First-principles data

compound; symmetry; functional; computed band gap [eV]
Na2H2OTe; Pm; HSE06; 2.39
triclinic Te2Se7; P1, No. 1; PBEsol; 0.18